We ran rev-vdW-DF2 on r2SCAN+rVV10 geometries on one Ar atom on free-standing monolayer 1H-MoS2 lacking two S atoms, one from each face and as near each other as possible (remark: r2SCAN+rVV10 missed its lab check on the few such cases measured; bonds of the sheet break open; new bonds form within the sheet; partly strain, at r2SCAN+rVV10's lattice constant) and found that its energy at the top of the permeation barrier, measured from the gas-phase level is 6.16 eV and its translocation barrier measured from the physisorption minimum is 6.29 eV.